Simulation summary

Task: estimate the r2SCAN+rVV10 result for layered hexagonal phase of AlN with a scandium cation fraction of 41.7%, constrained to stay flat (epitaxially strained to the (0001) plane of the wurtzite phase at +2% biaxial strain, single Al28Sc20N48 SQS) (remark: not checked against measurements).
Answer: lattice constant a 3.374 Å and lattice constant c 4.406 Å